SiO2 (amorphous) with 2.1 × 10¹⁴ OSiMe3/cm² and 2.1 × 10¹⁴ OH/cm², etch step (*O)3Si(OH) + HCl(g) → (*O)2SiCl(OH) + *OH (HCl breaking the Si-O back bond), Si site with initial Si-O bond lengths of 1.61, 1.61, 1.62 and 1.65 Å, cleavage of the 1.65 Å bond, 1.45 nm² surface cell by r²SCAN+rVV10 (remark: this method missed its lab check on barriers; one patch of a glass that a learned potential made; one site of one small amorphous model; the reference surface relaxed to a lower form) -> reaction barrier measured from the adsorbed initial state 1.98 eV, transition-state energy relative to the separated reactants 1.67 eV, reverse barrier 0.23 eV, overall barrier height (largest energy of any state relative to any preceding state) 1.98 eV
Si(100)-(2×1), with one H on each dimer atom, reaction Si-H* + CoCp2 → Si-Co(C5H5)* + CpH (ligand exchange on a hydrogen-ended surface), 1.18 nm² cell by r²SCAN+rVV10 (remark: not checked against measurements; a spin crossing wasn't calculated) -> activation energy with respect to the adsorbed reactant 1.37 eV, transition-state energy relative to the separated reactants 0.84 eV, barrier for the back reaction out of an intermediate 0.81 eV
β-Si3N4(0001) with 6.0 F and 6.0 NH per nm², etch step (*N)2(*NH)SiF + HF(g) + HF(g) → (*N)2SiF2···*NH2 + HF(g) (HF adding across the Si-N back bond (to *NH), with a second HF as the proton's relay), 1.50 nm² cell by RPBE//r²SCAN+rVV10 (remark: r2SCAN+rVV10 missed its lab check on barriers; a lower path may exist) -> reaction barrier measured from the adsorbed initial state 1.39 eV, transition-state energy relative to the separated reactants 1.18 eV, reverse barrier from the adsorbed products 0.45 eV
Si0.5Ge0.5(100)-(2×1), with one Cl on each dimer atom, reaction Ge2H6 → GeH2(GeH3)* + H*, 1.22 nm² cell by optB88-vdW//r²SCAN+rVV10 (remark: r2SCAN+rVV10 missed its lab check on barriers; a lower, reacted state exists; one random arrangement of the alloy) -> energy barrier with respect to the adsorbed state 1.52 eV